Computed values

HSE06 on r²SCAN+rVV10 geometries predicts that B4-type AlN with 33.3% of its cation sites occupied by Sc, columnar dopant ordering along the c axis (lowest unconstrained ferroelectric switching pathway identified for 48 f.u., Al32Sc16N48 supercell, zero external stress) (remark: not checked against measurements) has a switching barrier E_b of 72.8 meV per formula unit.
r²SCAN+rVV10 predicts that the etch step (*O)3ZrF + HF(g) → (*O)2ZrF2···*OH (HF adding across the Zr-O back bond; Zr in place of the reacting Si atom) on hydroxylated α-cristobalite SiO2(101) (4.9 OH/nm², single silanols) (supercell cross-section 1.63 nm²) (remark: this method missed its lab check on barriers; a lower path may exist) has a ΔE_TS vs. isolated reactants of -0.54 eV and a ΔE‡_rev of 0.41 eV.
r2SCAN gives an O atom (bonded to 1 In, 1 Ga and 1 Zn at 1.80 to 2.12 Å) in In-Ga-Zn oxide (amorphous, 4:2:3 metal atomic ratio) (melt-quench model no. 6, without defects) (remark: such values missed their lab check; a learned potential made the glass) a ¹⁷O quadrupolar coupling constant C_Q of 3.84 MHz and a quadrupole asymmetry parameter η of 0.55.
rev-vdW-DF2 predicts that CO adsorbed on Rh(111) precovered with 3.0 Cl per nm² (1.01 nm² cell) (remark: this method missed its lab check on clean surfaces) has an adsorption energy, with more negative values meaning stronger binding of -2.09 eV and a weakening of adsorption relative to the clean surface (positive if weaker) of 0.01 eV.
r²SCAN on r²SCAN+rVV10 geometries predicts that intact adsorbed Si(OEt)4 on InGaZnO4 (amorphous, 6.9 surface OH per nm²) (θ = 0.86 nm⁻²) (remark: one small patch, and a learned potential made the glass; the surface is metastable, as it has a lower form; partly dissociated, with a bond stretched by over 18%; a bond of the surface opens) has an adsorbate-induced vacuum level shift relative to the adsorbate-free surface of -0.15 eV.
r²SCAN with HSE06 band edges gives W on Al's site in alpha-Al2O3 [R-3c] a ZPL energy for hole capture by the 0 charge state of 4.35 eV, a structural relaxation energy after a defect of charge 0 captures a hole of 1.12 eV, an average vibrational quantum for hole capture by a center of charge 0 of 95 meV, a lower limit of the Huang-Rhys parameter for hole capture at q = 0 of 11.8, a classical barrier for nonradiative hole capture in charge state 0 of 2.31 eV and an emission FWHM at room temperature for hole capture in charge state 0 of 0.79 eV.
LAK on r²SCAN geometries gives an In atom (bonded to 5 O; to 6 O without the defect; 2.60 Å from the defect) at an O vacancy (charge +2; the missing O was bonded to 2 In, 1 Ga and 1 Zn; nearest metals Zn at 2.2 Å, Ga at 2.4 Å, In at 2.4 Å, In at 2.6 Å and Zn at 3.5 Å) in In-Ga-Zn oxide (amorphous, 2:1:1 metal atomic ratio) (remark: such values missed their lab check, which had only other elements; a learned potential made the glass) a C_Q (e²qQ/h) of ¹¹⁵In of 282 MHz.
rev-vdW-DF2//r²SCAN+rVV10 gives the reaction EtSH → C2H5S* + H* (by C-H scission; EtSH = ethanethiol) on bare tungsten(110) (simulation cell cross-section 1.13 nm²) (remark: not checked against measurements) an E(adsorbed products) − E(separated reactants) of -2.02 eV.
harmonic transition-state theory on RPBE//rev-vdW-DF2 predicts that the decomposition of adsorbed SiIOCH(CH2N(CH3)2)(CH3) to adsorbed dmap and SiI on silicon-terminated NiSi2(111) (dmap: 1-dimethylamino-2-propoxide) has a log10(k_f/s⁻¹) at 200 °C of 10.1, a log10(k_f/s⁻¹) at 300 °C of 10.6, a log10(k_f/s⁻¹) at 400 °C of 10.9 and a log10(k_rev/s⁻¹) at 300 °C, per site at unit coverages of 6.7.
transition-state theory with Eckart tunneling on r²SCAN-D4//ωB97X-D3(BJ) predicts that the gas-phase ligand exchange Rh(acac)(cod) + AlH3 → RhH(cod) + AlH2(acac) (acac: acetylacetonate, cod: 1,5-cyclooctadiene) (remark: not checked against measurements; in ωB97M-V at 300 °C it's limited by collisions, so only an upper bound; a lower saddle may exist; overstated, as the saddle lies below the reactants; the pair may be trapped as a complex) has a log10 of the high-pressure-limit rate constant (cm³ molecule⁻¹ s⁻¹) at 100 °C of -9.4, a log10 of the high-pressure-limit rate constant (cm³ molecule⁻¹ s⁻¹) at 200 °C of -9.3, a log10 of the high-pressure-limit rate constant (cm³ molecule⁻¹ s⁻¹) at 300 °C of -9.3 and a log10 of the high-pressure-limit rate constant (cm³ molecule⁻¹ s⁻¹) at 400 °C of -9.2.
r²SCAN+rVV10//rev-vdW-DF2 gives SiH3 on acac-precovered Ru(0001) (1.9 acac/nm²) (1.59 nm² cell, acac: acetylacetonate) (remark: the same calculation in rev-vdW-DF2 missed its lab check on clean surfaces; a bond is so stretched that an adsorbate may be little more than its pieces) an energy of formation from SiH4(g) and H2(g) of -2.74 eV.
r2SCAN predicts that Mo on Zr's site in monoclinic ZrO2 [P21/c] (net spin 1 μB at charge +1 and 2 μB at charge 0) (remark: the host also self-traps holes; such values missed their lab check) has an emission FWHM at 0 K for hole capture in charge state 0 of 0.51 eV.
r2SCAN predicts that an In atom (neighbours O at 2.06, 2.11, 2.14, 2.17 and 2.30 Å; nearest metal Ga at 2.92 Å; 2.34 Å from the defect) at an O vacancy (charge +1; the missing O was bonded to 3 In and 1 Ga; nearest metals Ga at 2.1 Å, In at 2.1 Å, In at 2.3 Å, In at 2.5 Å and Ga at 3.3 Å) in amorphous indium gallium oxide with an atomic In:Ga ratio of 1:1 (remark: not checked against measurements; a learned potential made the glass; this method's Ga and In couplings were 30 to 70% too small in two measured radicals; the isotropic part lacks core polarization; this form is never the stable one in HSE06) has an isotropic hyperfine interaction with the indium-115 nucleus of 350 MHz, a principal value of A(¹¹⁵In) with the smallest magnitude of 336 MHz, a middle eigenvalue of the In-115 hyperfine matrix (ordered by magnitude) of 338 MHz and a principal value of A(¹¹⁵In) with the largest magnitude of 375 MHz.
rev-vdW-DF2 on r²SCAN+rVV10 geometries predicts that the reaction Si-O + H2O → Si-OH + H-O of one molecule with one Si-O bond in porous methylated silica glass (SiCOH) containing two CH3 groups per three Si (modeled by Si27C18O45H54) (arithmetic mean across 3 typical bonds) (remark: the same calculation in r2SCAN+rVV10 missed its lab check on reaction energies; the glass is a bond-switching model) has a net reaction energy E_rxn (reference: molecule in vacuum and empty glass matrix, negative values favorable) of 0.05 eV.
r²SCAN+rVV10//rev-vdW-DF2 predicts that NH* + O* → OH* + N* on the aluminum-terminated (110) surface of Al3Ta (remark: not checked against measurements) has a reaction energy for separately adsorbed reactants and products of 1.10 eV.
RPBE ΔSCF on r²SCAN+rVV10 geometries predicts that a surface Ir atom (bonded to 9 Ir, and to F of the adsorbate; 1.2 Å below the adsorbate-free surface's top heavy atom; one of 3 alike) beside reacted ClF3 (split into Cl (on Ir) and 3 × F (on Ir)) on Ir(111) with a quarter monolayer of O adsorbed at fcc hollows in a (2×2) pattern (θ = 0.98 nm⁻²) (remark: its lab check passed, but had no case like this; other products may be lower) has an Ir 4f7/2 core-level binding energy relative to E_F (calibrated against one experimental peak) of 60.81 eV and an Ir 4f7/2 chemical shift referenced to the substrate's own Ir 4f7/2 line of 0.01 eV.
ωB97M-V/SMD//B3LYP-D4 with no outer waters predicts that aqueous [Fe(CN)6]³⁻ (octahedral, doublet, ligand bound by 6 C; ligand, in any protonation state: cyanide) (remark: a species' energy may be somewhat high, as it was relaxed in another filling of its open shell) has a HOMO energy of -9.612 eV, an orbital energy of the possibly diffuse LUMO of -0.726 eV, a solvation energy ΔE_solv in implicit solvent of -1399.9 kJ/mol and a total dipole moment (COM origin) of 0.00 D.
ωB97M-V//ωB97X-D3(BJ) predicts that the reaction GaF3(thf)(g) + e⁻ → GaF3⁻(g) + THF(g) (thf: tetrahydrofuran) (remark: not checked against measurements) has a thermochemical threshold E_th(0 K) of -0.42 eV.
PBEsol gives the 180° DW on (10-10) in wurtzite-type ZnO (IDB* zigzag inversion domain boundary, -4% biaxial strain perpendicular to the c axis) (remark: not checked against measurements) a wall energy of 205.3 mJ/m², a Peierls barrier of the domain wall per unit area of 390.7 mJ/m² and a change in polarization across the domain wall of 207.0 μC/cm².
r²SCAN+rVV10 predicts that the reaction Mg* + 2 Cl* + 2 HCOOH(g) → Mg vacancy + Mg(HCOO)2(g) + 2 HCl(g) at a top Mg atom (originally bonded to 5 Cl) on MgCl2(10-14) (1.56 nm² cell) (remark: this method missed its lab check on which materials etch) has a net reaction energy per atom removed of 2.91 eV.
PBEsol predicts that boron-doped wurtzite Al0.67Sc0.33N (8.33% of cation sites) ((0001) film, ε_xx = ε_yy = -2%, single SQS cell (Al28Sc16B4N48)) (remark: the same calculation in r2SCAN+rVV10 missed its lab check) has a squared thickness-mode coupling factor k_t² of 9.0 %.
r2SCAN gives the O–O complex (O_{N}–O_{N}) in wurtzite AlN (charge-state-specific ground-state geometry) (remark: not checked against measurements) a P_min (q = 0), lowest principal value of the elastic dipole tensor P_ij (P > 0 for expansion) of -1.3 eV, a P_2 (q = 0), elastic dipole tensor eigenvalue with P_1 ≤ P_2 ≤ P_3 (positive for expansion) of 3.9 eV and a maximum eigenvalue of the elastic dipole tensor P_ij for q = 0 (positive = expansive) of 18.3 eV.
HSE06-D3(BJ)//r²SCAN+rVV10 predicts that the etch step (*Si)2Si(OH)2 + H2O(g) → (*Si)Si(OH)3 + *SiH (H2O breaking the Si-Si back bond; once the site has reacted with 1 H2O) on (111) surface of silicon with every outermost atom terminated by a single hydrogen atom (supercell cross-section 1.15 nm²) (remark: not checked against measurements) has a reactant adsorption energy (negative if bound) of -0.45 eV, a ΔE (separated reactants → product) of -0.57 eV and a product energy relative to the separated reactants at the best site found of -0.63 eV.
r2SCAN predicts that O trapped at a vacancy of N in TaN [P-6m2] (O next to 6 Ta and 8 N) has a ħω_min of the three O normal modes (frozen host) of 56 meV, an energy quantum of the second-highest of the three localised oxygen vibrations with the host held fixed of 58 meV and a highest of the three localised-mode energies of oxygen (frozen host) of 58 meV.